Computed values

r²SCAN predicts that Sr3Rh4Sb4 [Immm] has a heat of formation of -0.81 eV atom⁻¹.